With GGA-PBE, we obtain for NaB2F7 (C2) a volume per atom of 14.5 Å3/atom.

Calculations on HfNbCr4 (No. 216) with r²SCAN yield a formation enthalpy of 0.10 eV/atom.

With r²SCAN+U, we obtain for NaAgFe2O4 (No. 194) a net spin moment of 0.00 Bohr magnetons per atom.

With r²SCAN, we obtain for RhSn4 (No. 51) a formation enthalpy of -0.17 eV/atom.

With HSE, we obtain for AuHg3As2Cl (No. 166) a theoretical smallest valence-to-conduction band separation at the same k-point of 1.75 eV.

With GGA-PBE, we obtain for RbY2H7 (No. 164) a crystal density of 3.86 g cm⁻³ and an E_coh of 2.89 eV/atom.

With r²SCAN, we obtain for Hf6Co8Ir8Si7 (Fm-3m) a crystal density of 13.67 g cm⁻³, an E_hull (compound itself excluded from the hull) of 27 meV/atom, an E_coh of 6.48 eV/atom and a DOS at EF of 0.36 per eV per atom.

Calculations on cubic strontium hafnium oxide with r²SCAN yield a crystal density of 7.53 g cm⁻³ and an E_hull (compound itself excluded from the hull) of 29 meV/atom. Experimentally, SrHfO3 (perovskite) has a density of 7.74 g/cm³ (from unit-cell volume).